Simulation summary

Task: estimate the DD-PBE0 on HSE06 geometries result for the (Mg$_{\mathrm{Al}}$–Y$_{\mathrm{Al}}$) defect complex in wurtzite AlN (space group No. 186) (spin-1 center in the +1 charge state, symmetry close to C1).
Answer: net unpaired spin on all aluminum atoms combined -0.01 electrons, net unpaired spin on all magnesium atoms combined 0.03 electrons, net unpaired spin on all nitrogen atoms combined 1.92 electrons and net unpaired spin on all yttrium atoms combined 0.05 electrons

Q: What does HSE06 give for the (F$_{\mathrm{O}}$–Mg$_{\mathrm{Al}}$) defect complex in θ-Al$_2$O$_3$ (charge: +1 e, spin: 1/2, sites: O (CN = 3, mean d(O–Al) = 1.83 Å) and Al (CN = 6, mean d(Al–O) = 1.93 Å), approx. symmetry: C1) (remark: HSE06, which gave the structure, may spread the hole too far)?
A: The net unpaired spin on all aluminum atoms combined is -0.01 electrons, the net unpaired spin on all fluorine atoms combined is 0.00 electrons, the net unpaired spin on all magnesium atoms combined is 0.00 electrons and the net unpaired spin on all oxygen atoms combined is 1.02 electrons.